Computed values

Rh(111) (clean surface), surface Rh atom (bonded to H and 9 Rh, and to Si of the adsorbate; 0.1 Å above the adsorbate-free surface's top heavy atom; one of 3 alike) beside reacted SiH4 (split into SiH (on Rh) and 3 × H (on Rh)), adsorption density 1.01 nm⁻² by PBEsol ΔSCF on r²SCAN+rVV10 geometries (remark: its lab check passed, but had no case like this; other products may be lower) → core-level Rh 3d5/2 binding energy (from the Fermi level, calibrated to one measured line) 307.00 eV, core-level Rh 3d5/2 binding-energy shift (relative to the substrate's own line) -0.21 eV